First-principles data

At the r²SCAN level, zinc-blende ZnTe (-4.5% uniaxial deformation along [110]) shows a lowest optical phonon at the zone centre (negative if imaginary) of 178.5 cm⁻¹ and a mean electronic relative permittivity of 7.881. Measurements on unstrained ZnTe (F-43m) find an electronic permittivity of 7.28 (300 K). At the r2SCAN+rVV10 level, SnHf2SiO8 [No. 35] shows a mean electron effective mass of 0.64 m_e.